Computed values

1. clean TiN(100) surface, reaction GaCl3 → GaCl2* + Cl* at a full inhibitor layer of butanethiol (bound by BuSH → C4H9S* + ½ H2; 5.6 per nm²), simulation cell cross-section 1.78 nm²: rev-vdW-DF2//r²SCAN+rVV10 (remark: not checked against measurements; from a constrained structure, not a true saddle; the inhibitors move aside, over an unknown barrier; the reference layer relaxed to a lower form; the top may be a constrained point on the way into the layer) ETS relative to the separated reactants 1.19 eV, transition-state energy difference between the inhibited and uninhibited surfaces (inhibited − uninhibited, each at its best site) 3.99 eV